{"compound": "tetragonal Ti₃Ge₂(100) surface", "space_group": "P4/mbm", "system": "13.5 Å thin film", "method": "r²SCAN", "surface energy [J m-2]": 2.4}
{"compound": "Cd5S3Te2", "space_group": "R3m", "system": "(11-20) surface, 6.4 Å film", "method": "HSE06", "surface energy [J m-2]": 0.3}